Calculated properties

[PBEsol ΔSCF on r2SCAN+rVV10 geometries] bare (111)-oriented iridium surface, C atom (bonded to 3 H and N; C-N 1.47 Å; one of 5 alike) of intact adsorbed Al(NMe2)3, coverage 0.98 per nm² (remark: not checked against measurements): core-level C 1s binding-energy shift (relative to C bonded to 3 H and N in gaseous Al(NMe2)3, after adding the adsorbate-free surface's work function) = -0.48 eV
[HSE06 on r2SCAN geometries] amorphous In-Ga-O with In:Ga = 1:1, In atom (neighbours O at 2.06, 2.10, 2.16, 2.22 and 2.29 Å; nearest metal Ga at 2.84 Å; 2.72 Å from the defect) at an O vacancy holding one H (charge 0; as H on metal; the missing O was bonded to 3 In and 1 Ga; nearest metals Ga at 1.7 Å, In at 2.2 Å, In at 2.7 Å, In at 2.8 Å and Ga at 3.5 Å) (remark: a learned potential made the glass; this form is never the stable one in HSE06): atomic s spin population ρ_s in the PAW sphere = 0.028 electrons, p-electron spin moment of the atom within its PAW sphere = 0.025 electrons, d spin density integrated over the atom's PAW sphere = 0.012 electrons